Computed values

HSE06 run on Sc2Pt2In (space group P4/mbm, no. 127), V_Sc^{×}, 30 atoms per supercell, pure elements as reference (remark: doubtful: it includes the strain energy of another functional's geometry) finished: defect formation enthalpy ΔH_f = 3.7 eV
r2SCAN run on Cu3Ge (space group P63/mmc, no. 194), Cu_Ge^{×}, supercell of 24 atoms, under copper-rich conditions finished: defect formation enthalpy ΔH_f = 0.0 eV
PBEsol run on Y8GeP3Te4 (space group R-3m, no. 166), Y_i^{×}, 32 atoms per supercell, pure elements as reference finished: defect formation enthalpy ΔH_f = 4.1 eV
PET-OMat-S+D3(BJ) (machine-learned potential) run on Ga3SiCN3 (space group Pm), neutral N-on-Ga antisite (site 1 of 3), 32-atom cell, from the pure elements finished: defect formation enthalpy ΔH_f = 6.0 eV
SevenNet-l3i5 (machine-learned potential) run on ZrNbSi2As2 (space group P4mm, no. 99), V_Nb^{×}, 24 atoms per supercell, pure elements as reference finished: defect formation enthalpy ΔH_f = 3.2 eV
HSE06 run on Al3B3P4As2 (space group Cm, no. 8), V_As^{×} (4-fold site), 48 atoms per supercell, pure elements as reference (remark: doubtful: it includes the strain energy of another functional's geometry) finished: defect formation enthalpy ΔH_f = 1.5 eV
r2SCAN+rVV10 run on Ba5Bi2O2 (space group P4/mmm, no. 123), V_Bi^{×} (12-fold site), 36 atoms per supercell, pure elements as reference (remark: doubtful: it includes the strain energy of another functional's geometry) finished: defect formation enthalpy ΔH_f = 3.8 eV
MACE-MPA-0 (machine-learned potential) run on CdSb2O6 (space group P-31m, no. 162), H_i^{×}, 27 atoms per supercell, pure elements as reference finished: defect formation enthalpy ΔH_f = -0.4 eV
r2SCAN run on NbRhCo4 (space group F-43m, no. 216), Co_Rh^{×}, 24 atoms per supercell, pure elements as reference (remark: doubtful: it includes the strain energy of another functional's geometry) finished: defect formation enthalpy ΔH_f = 0.7 eV
WC run on Ba2Fe2OS2F2 (space group I4/mmm, no. 139), V_S^{×}, 36 atoms per supercell, pure elements as reference (remark: doubtful: it includes the strain energy of another functional's geometry) finished: defect formation enthalpy ΔH_f = 3.0 eV
HSE06 run on RuAgO3 (space group Pmmm, no. 47), V_O^{×} (4-fold site), 30 atoms per supercell, pure elements as reference (remark: doubtful: it includes the strain energy of another functional's geometry) finished: defect formation enthalpy ΔH_f = 2.2 eV
HSE06 run on Ca2Pt4AgGa3 (space group P-4m2, no. 115), V_Pt^{×} (site 3 of 3), 40 atoms per supercell, pure elements as reference (remark: doubtful: it includes the strain energy of another functional's geometry) finished: defect formation enthalpy ΔH_f = 1.2 eV